Computed values

Formula, Symmetry, Theory, Remark, me* [m₀]
Na3YO3, Pm-3m, OFR2, -, 0.37
HfTiS₄, No. 15, r2SCAN+rVV10, doubtful, 0.67
BaSrSbCl, No. 160, HSE06, -, 0.44
TiSiC2, P3m1, PBEsol, doubtful, 0.26
Zn₄TaNbN₆, No. 8, r2SCAN, -, 0.75
Al₆NP₅, No. 25, LDA, -, 0.23
Ca₆SnS₈, No. 225, SCAN, -, 0.36
LiAgSe, No. 194, r2SCAN, -, 0.06
MgGeN₂, No. 122, r2SCAN+D3(BJ)-ATM, -, 0.25
Cs₂SCl₄Br₂, No. 139, PBEsol, -, 0.52
Te₂O₂I₇Br, No. 1, LDA, doubtful, 0.48
MgZnY4O8, F-43m, PBEsol, -, 0.41
KRbI2O6, Pm, LDA, -, 0.51
InSeS, P21/c, revTPSS, -, 0.45
In3Al2P4Sb, R3m, WC, -, 0.08
MgTiRhAl, F-43m, PBEsol, -, 1.33
CsCoO2, P4/nmm, r2SCAN+SOC, not the ground state, 3.58
TiIrBi, No. 216, HSE06, -, 0.27
AsTeS₂, No. 1, r2SCAN+D3(BJ), -, 0.36
TlHF₂, No. 166, LDA, -, 0.58
HfZr₂S₃Se₃, No. 156, vdW-DF3-opt2, -, 0.53
Cu2GeS3, Cmc21, MGGAC, doubtful, 0.22
SrPbBr₄, No. 123, r2SCAN+rVV10, -, 0.37
Pb₂Cl₅F, No. 107, r2SCAN, -, 0.39